First-principles data

amorphous In-Ga-Zn oxide (In:Ga:Zn = 10:1:1), In atom (bonded to 5 O at 2.06 to 2.19 Å), defect-free, quenched sample 7
functional: r2SCAN meta-GGA
remark: such values missed their lab check, which had only other elements; a learned potential made the glass
quadrupole coupling C_Q of ¹¹⁵In: 177 MHz
field-gradient asymmetry η: 0.75

amorphous In-Ga mixed oxide with a molar In-to-Ga ratio of 1:2, In atom (bonded to 6 O; 3.06 Å from the defect) at interstitial H (charge -1; as a hydroxyl; nearest metals Ga at 2.5 Å, In at 2.7 Å, Ga at 2.8 Å, Ga at 3.0 Å and In at 3.1 Å)
functional: HSE06 on r2SCAN geometries
remark: such values missed their lab check, which had only other elements; a learned potential made the glass; metals trap two of the electrons, and in HSE06 such forms are almost never as stable as charge +1; the sign means little, as η is near 1
quadrupole coupling C_Q of ¹¹⁵In: 114 MHz

amorphous In-Ga oxide (In:Ga = 2:1), In atom (bonded to 6 O at 2.15 to 2.34 Å), defect-free, quenched sample 5
functional: HSE06 on r2SCAN geometries
remark: such values missed their lab check, which had only other elements; a learned potential made the glass; the sign means little, as η is near 1
quadrupole coupling C_Q of ¹¹⁵In: 158 MHz

amorphous In-Zn mixed oxide with a molar In-to-Zn ratio of 5:1, In atom (bonded to 6 O at 2.12 to 2.27 Å), melt-quench model no. 3, without defects
functional: r2SCAN meta-GGA
remark: such values missed their lab check, which had only other elements; a learned potential made the glass
quadrupole coupling C_Q of ¹¹⁵In: 200 MHz
field-gradient asymmetry η: 0.85

amorphous In$_{2}$O$_{3}$, In atom (bonded to 5 O; to 6 O without the defect; 2.81 Å from the defect) at an O vacancy holding one H (charge +1; as H on metal; the missing O was bonded to 4 In; nearest metals In at 2.0 Å, In at 2.3 Å, In at 2.4 Å, In at 2.8 Å and In at 4.0 Å)
functional: HSE06 on r2SCAN geometries
remark: such values missed their lab check, which had only other elements; a learned potential made the glass
quadrupole coupling C_Q of ¹¹⁵In: 334 MHz

amorphous In-Ga-Zn-O (In:Ga:Zn = 3:2:1), In atom (bonded to 6 O; 3.70 Å from the defect) at an O vacancy (charge 0; the missing O was bonded to 1 In, 1 Ga and 1 Zn; nearest metals In at 1.8 Å, Ga at 2.5 Å, Zn at 2.6 Å, Zn at 2.7 Å and In at 3.3 Å)
functional: r2SCAN meta-GGA
remark: such values missed their lab check, which had only other elements; a learned potential made the glass; it may ionize in a larger cell
quadrupole coupling C_Q of ¹¹⁵In: -61 MHz
field-gradient asymmetry η: 0.31

amorphous In-Ga-Zn-O (In:Ga:Zn = 5:1:6), In atom (bonded to 5 O at 2.06 to 2.21 Å), melt-quench model no. 5, without defects
functional: r2SCAN meta-GGA
remark: such values missed their lab check, which had only other elements; a learned potential made the glass
quadrupole coupling C_Q of ¹¹⁵In: -137 MHz
field-gradient asymmetry η: 0.52

amorphous In-Ga mixed oxide with a molar In-to-Ga ratio of 1:5, In atom (bonded to 5 O; to 6 O without the defect; 2.52 Å from the defect) at an O vacancy (charge +2; the missing O was bonded to 1 In and 2 Ga; nearest metals Ga at 1.7 Å, Ga at 2.3 Å, In at 2.5 Å, Ga at 3.0 Å and Ga at 3.2 Å)
functional: HSE06 on r2SCAN geometries
remark: such values missed their lab check, which had only other elements; a learned potential made the glass
quadrupole coupling C_Q of ¹¹⁵In: 268 MHz

amorphous In-Ga mixed oxide with a molar In-to-Ga ratio of 1:1, In atom (bonded to 5 O; 3.07 Å from the defect) (the lower in coupling of 2 such) at interstitial H (charge -1; as H on metal; nearest metals Ga at 1.7 Å, Ga at 2.0 Å, In at 3.1 Å, In at 3.1 Å and In at 3.3 Å)
functional: LAK on r2SCAN geometries
remark: such values missed their lab check, which had only other elements; a learned potential made the glass; usually not the lowest form at this charge
quadrupole coupling C_Q of ¹¹⁵In: -260 MHz

amorphous In-Zn mixed oxide with a molar In-to-Zn ratio of 1:3, In atom (bonded to 4 O; to 5 O without the defect; 2.11 Å from the defect) at an O vacancy with one H 3.0 Å away (charge -1; as H on metal; the missing O was bonded to 1 In and 3 Zn; the metals nearest to the vacant site are Zn at 1.4 Å, Zn at 1.5 Å, In at 2.1 Å, Zn at 2.5 Å and Zn at 3.2 Å)
functional: r2SCAN meta-GGA
remark: such values missed their lab check, which had only other elements; a learned potential made the glass; it may ionize in a larger cell; metals trap two of the electrons, and in HSE06 such forms are almost never as stable as charge +1
quadrupole coupling C_Q of ¹¹⁵In: -169 MHz
field-gradient asymmetry η: 0.75

amorphous In-Ga mixed oxide with a molar In-to-Ga ratio of 3:1, In atom (bonded to 6 O; 3.50 Å from the defect) at an O vacancy (charge 0; the missing O was bonded to 4 In; nearest metals In at 1.8 Å, In at 2.0 Å, In at 2.4 Å, In at 2.6 Å and In at 3.3 Å)
functional: HSE06 on r2SCAN geometries
remark: such values missed their lab check, which had only other elements; a learned potential made the glass; it may ionize in a larger cell
quadrupole coupling C_Q of ¹¹⁵In: -154 MHz

amorphous In-Ga-Zn-O (In:Ga:Zn = 3:1:1), In atom (bonded to 6 O; 2.23 Å from the defect) at an O vacancy (charge +2; the missing O was bonded to 4 In; nearest metals In at 2.2 Å, In at 2.6 Å, In at 2.7 Å, In at 3.1 Å and In at 3.6 Å)
functional: LAK on r2SCAN geometries
remark: such values missed their lab check, which had only other elements; a learned potential made the glass
quadrupole coupling C_Q of ¹¹⁵In: 178 MHz